Calculated properties

Calculations on the point defect Mn_i in diamond cubic silicon (Fd-3m) (charge +2, spin 5/2, about Td symmetry, nucleus: Si with 4 Si at 2.35 Å, 4.82 Å from the atom with the most spin, mean of 4 alike) with HSE06 (remark: the isotropic part lacks core polarization) yield a ²⁹Si isotropic hf coupling (Axx + Ayy + Azz)/3 of -2.27 MHz and a ²⁹Si dipolar hyperfine coupling T (A∥ = a_iso + 2T) of -0.63 MHz.

Calculations on the (N_i + N_i) complex in 4H-silicon carbide (P63mc) (4H polytype, charge +1, spin 1/2, about C1 symmetry, nucleus: Si with 4 C at 1.85 to 1.90 Å, 2.77 Å from the atom with the most spin) with DD-PBE0 on HSE06 geometries (remark: this charge is never the stable one; the isotropic part lacks core polarization) yield a ²⁹Si isotropic hf coupling (Axx + Ayy + Azz)/3 of -96.1 MHz and a ²⁹Si dipolar hyperfine coupling T (A∥ = a_iso + 2T) of -14.0 MHz.

With HSE06, we obtain for the point defect V_Si in β-silicon nitride (P63/m) (charge -1, spin 1/2, about C1 symmetry, nucleus: Si with 4 N at 1.73 to 1.74 Å, 3.92 Å from the atom with the most spin) (remark: the isotropic part lacks core polarization) a ²⁹Si isotropic hf coupling (Axx + Ayy + Azz)/3 of 2.65 MHz and a ²⁹Si dipolar hyperfine coupling T (A∥ = a_iso + 2T) of -0.50 MHz.

Calculations on the point defect Ag_Si in alpha-quartz silica (charge 0, spin 1/2, about C2 symmetry, nucleus: Si with 4 O at 1.60 to 1.62 Å, 3.6 Å from the atom with the most spin, mean of 2 alike) with r²SCAN on HSE06 geometries (remark: HSE06, which gave the structure, may spread the hole too far; the isotropic part lacks core polarization) yield a ²⁹Si isotropic hf coupling (Axx + Ayy + Azz)/3 of -6.91 MHz and a ²⁹Si dipolar hyperfine coupling T (A∥ = a_iso + 2T) of -0.56 MHz.